Calculated properties

La₃PdPtGe₂ (space group C2/c) was studied in SG4 (remark: doubtful: it includes the strain energy of another functional's geometry), where its E_form equals -0.90 eV atom⁻¹.
The (110) face of Ti₃Ru₂ (space group P4/mmm) (4.3 Å film) was studied in vdW-DF-cx (remark: doubtful: it includes the strain energy of another functional's geometry), where its specific surface energy equals 2.64 J/m^2.
Within r2SCAN+D3(BJ), a neutral In-site vacancy (site 3 of 5) in In₅AlN₅As (space group P1) (24-atom cell, from the pure elements) (remark: doubtful: it includes the strain energy of another functional's geometry) is found to have a formation enthalpy of 5.34 eV.
Within GGA-PBEsol, SrSn2Se3 (space group P-3m1) is found to have a wavenumber of the lowest-lying optical phonon at the Brillouin zone centre (negative if imaginary) of 47.48 cm^-1.